Q: What does r²SCAN give for SrLaMg2Co [P4/mmm]?
A: The ⟨μ_spin(Co)⟩ including induced moments is 0.46 Bohr magnetons.

Task: estimate the r2SCAN+rVV10 shifted to the HSE06 gap result for FrAg2AuS2 [C2/m].
Answer: photon energy at which the direct absorption coefficient reaches 1 μm⁻¹ 3.15 eV, theoretical absorption onset energy minus bandgap 0.58 eV, photon energy at which the direct absorption coefficient reaches 10 μm⁻¹ 3.33 eV, α_direct at λ = 589 nm 0.00 per μm and ideal solar cell efficiency for a 0.5 μm thick absorber with direct absorption only 2.6 %

Q: What does r2SCAN+rVV10 give for Ba4As2S [I-42d]?
A: The electron occupation of the 3p subshell per sulfur atom is 5.4 and the centre of gravity of the occupied S 3p states with respect to the top of the valence band is -2.49 eV.

Q: What does r²SCAN give for AlB2-type CaGa2 [P6/mmm]?
A: The Ca 3d PDOS at EF (states/eV/Ca atom) is 0.43, the Ga 4s PDOS at EF (states/eV/Ga atom) is 0.005 and the Ga 4p PDOS at EF (states/eV/Ga atom) is 0.44.

Task: estimate the HSE result for C13H15NO6 [P-1].
Answer: theoretical minimum direct energy gap 3.87 eV and theoretical band gap with SOC 3.70 eV

Q: What does r2SCAN+U+rVV10 give for CsCuFe2Cl8 [C2/m]?
A: The volume is 27.7 A^3/atom.

Q: What does r2SCAN+rVV10 give for C8H7Co2O6P [Cc]?
A: The second-order elastic constant C11 is 95.4 GPa, the second-order elastic constant C12 is 12.4 GPa, the second-order elastic constant C13 is 29.2 GPa, the second-order elastic constant C22 is 25.6 GPa, the second-order elastic constant C23 is 15.3 GPa and the second-order elastic constant C33 is 68.9 GPa.

Q: What does r2SCAN+U give for RaMn2O4 [P2_1/m]?
A: The theoretical minimum direct energy gap is 1.79 eV and the theoretical band gap with SOC is 1.79 eV.

Task: estimate the r²SCAN result for BiCuNpO6 [P-31c].
Answer: E_above_hull 69 meV atom⁻¹, E_coh per atom 4.89 eV atom⁻¹, density 8.27 g/cc and formation energy with SOC -1.801 eV atom⁻¹

Q: What does r2SCAN+U give for Ba4GdCo3O12 [Cm]?
A: The n-type DOS effective mass is 4.0 mₑ, the CB effective density of states at 300 K is 2e+20 per cm³, the energy of the next same-spin conduction band above the lowest conduction band is 0.12 eV, the energy distance to the bottom of the conduction band of opposite spin is 0.65 eV, the hole mass is 4.6 mₑ and the DOS effective mass m*_DOS (holes) is 5.5 mₑ.

Task: estimate the r²SCAN result for CsTlPbF4 [I4mm].
Answer: n-type DOS effective mass 3.4 mₑ, CB effective density of states at 300 K 1.5e+20 per cm³, energy of the next conduction band above the lowest one 0.19 eV, hole mass 0.70 mₑ, DOS effective mass m*_DOS (holes) 1.9 mₑ and VB effective density of states at 300 K 6.7e+19 per cm³

Task: estimate the r2SCAN+rVV10 result for KTcBrCl6 [C2].
Answer: electron occupation of the 3p subshell per chlorine atom 5.4 and centre of gravity of the occupied Cl 3p states with respect to the top of the valence band -2.37 eV